First-principles data

Q: What does HSE06 give for Cd2Pb3SnS6 [P3m1]?
A: The calculated minimum vertical band gap is 0.939 eV.